ordered CuIn₀.₅Al₀.₅Se₁.₅S₀.₅ in P1 / r2SCAN+SOC (remark: The undoped crystal's own electrons and holes change the coefficient by 10 μV/K or more up to 10¹⁹ per cm³ at 900 K, and the second set's often at heavier doping and lower temperature too. Those values hang on the gap, and on giving electrons and holes the same relaxation time. r2SCAN usually makes a gap too narrow. HSE06 gives these bands a gap of 1.55 eV) / Seebeck coefficient at zero doping and T = 600 K -500 uV/K / Seebeck coefficient at zero doping and T = 900 K -333 uV/K